Simulation summary

Within r2SCAN+rVV10, a rearranged form of fluorinated α-Al2O3(1-102), with terminal F and bridging F, after adsorbing 3.3 HF per nm² (1.22 nm² cell) (remark: a rebuilt layer, which a real surface needn't reach) is found to have a mean Bader charge (added F bonded to 2 Al) of -0.90 e and a mean F-Al bond length (added F bonded to 2 Al) of 1.842 Å. An O-site vacancy adjacent to the H interstitial in A-lanthanum oxide (charge -3, spin 1, on the O site with 4 La at a mean 2.39 Å, about C3v symmetry, nucleus: La with 6 O at 2.41 to 2.87 Å, 3.71 Å from the atom with the most spin) was studied in DD-PBE0 on HSE06 geometries (remark: not fully relaxed), where its net spin on the atom (in its Voronoi cell) equals 0.124 electrons. Hf-site Sn adjacent to the Li interstitial in m-hafnium oxide (charge state 0, total spin 1/2, approximate point group C1) was studied in hybrid DFT (HSE06) (remark: this charge is never the stable one), where its net spin on all the Hf atoms equals 0.07 electrons, its net spin on all the Li atoms equals 0.02 electrons, its net spin on all the O atoms equals 0.51 electrons and its net spin on all the Sn atoms equals 0.39 electrons. As-site Se in luzonite Ga0.75Al0.25As (space group P-43m, No. 215) (alloy with ordered site occupancies) was studied in hybrid DFT (HSE06) (remark: this method missed its lab check), where its highest stable charge equals 1 e and its lowest stable charge equals 0.00 e. Within optB88-vdW//rev-vdW-DF2, the reaction CHNH2* → CNH2* + H* on Al/Ru-terminated RuAl(110) (remark: the same calculation in rev-vdW-DF2 missed its lab check) is found to have an activation barrier from the adsorbed reactant of 0.39 eV. Within RPBE, Ti-site vanadium adjacent to a Ti-site vacancy in rock-salt titanium nitride (lowest-energy state along the hop path) (remark: a rival form or path lies close; not checked against measurements) is found to have a relaxation volume of -4.6 Å³. Within DFT-PBEsol, the solute Bi on the (100) surface of copper (space group Fm-3m, No. 225) (Bi embedded in the topmost layer at the base of the step, replacing one Cu, Bi–Bi spacing 7.6 Å along the step, steps running along [011] between 11.4 Å terraces on non-reconstructed vicinal (9 -1 1)) (remark: the guest largely left this site as it relaxed) is found to have a height above the unrelaxed step edge of -0.31 Å, an offset from the unrelaxed step edge towards the lower terrace of 2.04 Å and a shortest Bi-Cu distance of 2.50 Å. As replacing Ga near the interface of Al2O3 on As-terminated GaAs(001) (distance 2.5 Å into GaAs from interface 2, As-terminated (001) lower face of GaAs meeting Al2O3, site coordinated by 4 As) was studied in hybrid DFT (HSE06) (remark: one site in one model), where its net spin moment (charge state 0) equals 0.00 μB, its length of the As atom's shortest bond, to As (charge state 0) equals 2.445 Å and its intrinsic atomic orbital (IAO) charge of the As atom (charge state 0) equals 0.13 e.